formula	space group	system	method	remark	result
V_O defect in the interface region of a-HfO2 on a-InGa3Zn2O8	-	4.0 Å from interface 2 in a-InGa3Zn2O8, coordinated by 1 Ga and 3 In, EF at the a-InGa3Zn2O8 VBM, chemical potential referenced to O2 molecules	r2SCAN	one site in one model; includes a wider rearrangement of the stack; not converged with the cell's size; not checked against measurements	E^f (q = 0) 2.97 eV
adsorbate-free m-HfO2(-111)	-	reaction Hf(OCH3)4* + 4 H* (on O) → Hf vacancy holding 4 H + Hf(OCH3)4(g) at a top Hf atom (originally bonded to 6 O), cell area 1.31 nm²	r²SCAN+rVV10	not checked against measurements; a state may be metastable	desorption energy of the volatile etch product 4.94 eV
the gas-phase reaction NHCHCHNH → NHCHCNH + H	-	-	CCSD(T)//PBE0-D3(BJ)	not checked against measurements	ΔH_rxn at 298 K 407.0 kJ mol⁻¹
the gas-phase silylation Ir(C2H4)2Cp + SiH4 → Ir(C2H4)2(SiH3) + CpH	-	-	r²SCAN-D4//ωB97X-D3(BJ)	not checked against measurements	ΔHTS (298 K, singlet, step 2 of 2, vs. separated reactants) 86.1 kJ mol⁻¹
amorphous InZnO_x (In/Zn = 1/1)	-	O atom (neighbours Zn at 1.91 Å (which has 4 O), Zn at 1.97 Å (3 O), In at 2.18 Å (5 O), In at 2.48 Å (6 O); 3.02 Å from the defect) at interstitial H (charge -1; as H on metal; nearest metals Zn at 1.6 Å, Zn at 1.8 Å, In at 2.6 Å, In at 2.8 Å and Zn at 3.2 Å)	r2SCAN	such values missed their lab check; a learned potential made the glass; usually not the lowest form at this charge; includes a lasting rearrangement of the glass	¹⁷O quadrupole coupling constant (C_Q) 2.37 MHz; EFG tensor asymmetry 0.66
amorphous Al2O3 surface with an OH density of 7.2 nm⁻²	-	reaction O-H* + Hf(NMe2)4 → O-Hf(NMe2)3* + HNMe2 (Hf(NMe2)4 = tetrakis(dimethylamido)hafnium) at a full inhibitor layer of acetic acid (bound by AcOH + OH* → C2H3O2* + H2O; 5.4 per nm²), less one molecule per cell,, supercell area of 1.11 nm²	rev-vdW-DF2//r²SCAN+rVV10	not checked against measurements; one patch of a glass that a learned potential made; the reference layer relaxed to a lower form; the slab has a lower form	overall energy change of reaction from isolated reactants to isolated products 0.44 eV
gas-phase dissociative electron attachment e⁻ + ZnMe(CH2tBu) → ZnMe + CH2tBu⁻	-	-	ωB97M-V//ωB97X-D3(BJ)	not checked against measurements	thermochemical onset at 0 K 2.92 eV
gallium nitride	No. 186	In_Ga at the (10-10) IDB* inversion domain boundary, in the q = 0 charge state	HSE06 on r²SCAN geometries	not checked against measurements	ΔE_seg (site adjacent to the fault plane, nearest position, negative = segregation favored) 0.032 eV; E_seg at the most stable site near the fault, negative for binding -0.008 eV
a-InGaZnO4 cooled at a rate of 270 × 10¹² K/s	-	In atom (bonded to 5 O; 3.60 Å from the defect) at an O vacancy (charge +2; the missing O was bonded to 1 In, 1 Ga and 2 Zn; nearest metals In at 2.4 Å, Zn at 2.4 Å, Ga at 2.6 Å, Zn at 3.0 Å and Zn at 3.2 Å)	r2SCAN	such values missed their lab check, which had only other elements; a learned potential made the glass; the sign means little, as η is near 1	nuclear quadrupole interaction constant C_Q(¹¹⁵In) -207 MHz; EFG tensor asymmetry 1
Al3Y5C4	No. 127	r2SCAN lattice parameters and atomic positions	r2SCAN	-	G/A (ballistic) across (001) 0.275 ×10¹⁵ S/m²; G/A (ballistic) across (100) 0.192 ×10¹⁵ S/m²; G/A (ballistic) across (110) 0.203 ×10¹⁵ S/m²; G/A (ballistic) across (101) 0.271 ×10¹⁵ S/m²; G/A (ballistic) across (111) 0.267 ×10¹⁵ S/m²
stack of MoS2, MoS2 and WS2 (bottom to top) in AbA BaB CbC stacking	-	stacking notation starts at the bottom, capitals mark anions, common in-plane lattice imposed on the layers	HSE06 on r²SCAN+rVV10 geometries	not checked against measurements	fraction of the CBM state localized on layer 2 from the bottom 100 %; fraction of the CBM state localized on layer 3 from the bottom 0.00 %
BCl3 adsorbed on amorphous SiO2 with 2.1 OSiMe3 and 2.1 OH per nm²	-	coverage 0.69 per nm², reacted: split into BCH3Cl2 (with CH3 from the surface, unbound) and Cl (on Si), 1 B-Cl bond opened	ωB97M-V//r²SCAN+rVV10	not checked against measurements; one small patch, and a learned potential made the glass; the surface is metastable, as it has a lower form; other products may be lower	reactive adsorption energy from the gas (negative if exothermic) -1.03 eV